DFT results

The (11-20) surface of rhombohedral CuRhIrBa [R3m, rhombohedral] (4.3 Å thick) was studied in GGA-PBEsol, where its work function Φ equals 4.09 eV.
Within DFT-LDA, Ge(Al) in cubic AlInZr6 [Pm-3, cubic] (1/4 substitution) is found to have a DOS within ~0.4 eV of EF of 1.150 states/eV per atom.
monoclinic BiPdMg4 [C2/c, monoclinic] was studied in PET-OMat-S (machine-learned potential), where its softest optical mode frequency at q = 0 (negative if unstable) equals 16.96 1/cm.
tetragonal LuYCl5F [I4mm, tetragonal] was studied in r²SCAN, where its density ρ equals 2.967 g cm⁻³, its ⟨dNN⟩ equals 2.422 angstrom, its a equals 7.368 angstrom, its unit-cell parameter c equals 9.488 angstrom, its mean nearest-neighbour (NN) distance of fluorine for a coordination number of 2 equals 2.164 angstrom and its mean nearest-neighbour (NN) distance of chlorine for a coordination number of 2 equals 2.607 angstrom.
Within r²SCAN, I(Se) (next to 1 Pd and 3 Rh) in orthorhombic PdRh5Se8 [F222, orthorhombic] (1/16 substitution) is found to have a substitution energy E_sub of 0.71 eV.
orthorhombic Al6NiRh2Co3 [Immm, orthorhombic] was studied in HSE, where its volume per atom equals 12.0 Å^3/atom.
Within r²SCAN, the (100) surface of orthorhombic lanthanum diselenide [Immm, orthorhombic] (8.6 Å thick) is found to have an IP of 4.86 eV.
The (010) surface of monoclinic ZnHgSSe [Pm, monoclinic] (10.1 Å thick) was studied in PET-MAD-S 1.6 (machine-learned potential), where its surface energy equals 0.26 J/m².
Within MS-B86bl, neutral Va(W) in tetragonal FeW2Ta3 [P4/mmm, tetragonal] (24 atoms/cell) is found to have a DOS within ~0.4 eV of EF of 0.764 states/eV per atom, a spin polarisation near the Fermi level of 12.21 %, a net magnetic moment of the simulation cell (spin only) of 2.854 μ_B and a largest local magnetic moment (spin contribution) of 1.415 μ_B.
Within HSE, Cu(Re) in cubic ReSTe [F-43m, cubic] (x_Cu = 6.25%) is found to have a calculated maximum gap around the Fermi energy of 0.254 eV and a calculated energy gap between occupied and unoccupied states of 0.000 eV.
trigonal Ti2ZrN3 [P-3m1, trigonal] was studied in HSE, where its DOS within ~0.4 eV of EF equals 0.311 states/eV per atom.
orthorhombic copper selenophosphate [Pmn21, orthorhombic] was studied in GGA-PBEsol, where its calculated energy gap between occupied and unoccupied states equals 0.000 eV.